{"compound": "Al2Ni9Si", "space_group": "P4/mmm", "system": "under 6 GPa pressure", "method": "MACE-MPA-0 (machine-learned potential)", "cell volume per atom [Å³ per atom]": 10.8}